Within r2SCAN meta-GGA, La₃YSi₄O₁₄ [#1] is found to have a density of 4.44 g/cm³, an energy above competing phases of 25 meV/atom and a cohesive energy of 6.85 eV/atom. Al₇Ge₆Si₃Te₈ [#160] was studied in optB86b-vdW, where its density equals 4.28 g/cm³, its energy above competing phases equals 67 meV/atom and its states at Fermi level equals 0.15 per eV per atom. Cu₃Ir₃S₈ [#166] was studied in r2SCAN meta-GGA, where its density equals 7.16 g/cm³, its cohesive energy equals 4.47 eV/atom and its states at Fermi level equals 0.62 per eV per atom. Within r2SCAN meta-GGA, ordered BaMg₀.₅Zn₀.₅AsF [#115] is found to have a density of 5.15 g/cm³, an energy above competing phases of -9 meV/atom and a cohesive energy of 4.07 eV/atom. Within r2SCAN+rVV10, Sb16S3F42 [P1] is found to have a density of 4.65 g/cm³, an energy above competing phases of 27 meV/atom and a cohesive energy of 3.76 eV/atom. L12 FePd₃ was studied in r2SCAN meta-GGA, where its density equals 10.76 g/cm³ and its states at Fermi level equals 0.45 per eV per atom. Ni2In2O7 [Imma] was studied in r2SCAN meta-GGA, where its density equals 6.90 g/cm³, its energy above competing phases equals 68 meV/atom and its cohesive energy equals 4.38 eV/atom. CdZnTe2 [P-4m2] was studied in r2SCAN+rVV10, where its density equals 5.76 g/cm³, its energy above competing phases equals 12 meV/atom and its cohesive energy equals 2.52 eV/atom. Within r2SCAN+rVV10, C₁₂F₁₀ (decafluorobiphenyl) [#43] is found to have a density of 2.16 g/cm³, an energy above competing phases of 326 meV/atom and a cohesive energy of 5.44 eV/atom. Within r2SCAN+rVV10, ordered HgIn₀.₅Ga₀.₅ [#122] is found to have a density of 10.35 g/cm³, an energy above competing phases of 82 meV/atom, a cohesive energy of 1.72 eV/atom and a states at Fermi level of 0.37 per eV per atom. GeWO4 [P21/c] was studied in r2SCAN meta-GGA, where its density equals 6.55 g/cm³, its energy above competing phases equals 99 meV/atom and its cohesive energy equals 5.78 eV/atom. Within rev-vdW-DF2, AlAsS₃ [#36] is found to have a density of 3.04 g/cm³ and an energy above competing phases of 56 meV/atom. TiMoAl₂ [#123] was studied in r2SCAN meta-GGA, where its density equals 5.34 g/cm³, its cohesive energy equals 4.72 eV/atom and its states at Fermi level equals 0.556 per eV per atom. Ru₄ZnSi₃ [#229] was studied in r2SCAN meta-GGA, where its density equals 9.19 g/cm³, its energy above competing phases equals 38 meV/atom, its cohesive energy equals 5.58 eV/atom and its states at Fermi level equals 0.45 per eV per atom. Rb₂AgVSe₄ [#70] was studied in r2SCAN+rVV10, where its density equals 4.43 g/cm³, its energy above competing phases equals 25 meV/atom and its cohesive energy equals 3.56 eV/atom. Within r2SCAN meta-GGA, Ca₂Mg₂ZrSi₃O₁₂ [#142] is found to have a density of 3.87 g/cm³, an energy above competing phases of 27 meV/atom and a cohesive energy of 6.33 eV/atom. Ta₄W₄InSe [#107] was studied in DFT (PBEsol), where its density equals 15.36 g/cm³, its energy above competing phases equals 103 meV/atom and its states at Fermi level equals 0.54 per eV per atom. Within r2SCAN+rVV10, K₂B₄C₅N₃ [#38] is found to have a density of 1.70 g/cm³, an energy above competing phases of 40 meV/atom, a cohesive energy of 6.35 eV/atom and a states at Fermi level of 0.10 per eV per atom. Within r2SCAN+rVV10, KIr₂B₂ [#139] is found to have a density of 8.27 g/cm³, an energy above competing phases of -49 meV/atom, a cohesive energy of 6.02 eV/atom and a states at Fermi level of 0.24 per eV per atom. Li2TaAl [P4mm] was studied in r2SCAN meta-GGA, where its density equals 5.56 g/cm³, its cohesive energy equals 3.66 eV/atom and its states at Fermi level equals 0.232 per eV per atom. Within r2SCAN meta-GGA, Tl₂Hf₅N₄ [#166] is found to have a density of 13.72 g/cm³, a cohesive energy of 6.35 eV/atom and a states at Fermi level of 0.296 per eV per atom. TcSn16Ge8Si7 [P-4] was studied in r2SCAN meta-GGA, where its density equals 5.13 g/cm³, its energy above competing phases equals 224 meV/atom and its cohesive energy equals 3.64 eV/atom. Within r2SCAN meta-GGA, MgZn₂O₃ [#36] is found to have a density of 4.76 g/cm³, an energy above competing phases of 34 meV/atom and a cohesive energy of 4.23 eV/atom. Within r2SCAN meta-GGA, Sr₅Bi₃ [#193] is found to have a density of 5.72 g/cm³, a cohesive energy of 3.06 eV/atom and a states at Fermi level of 0.059 per eV per atom. As measured, it has a density of 5.77 g/cm³ (Mn5Si3 type, X-ray diffraction).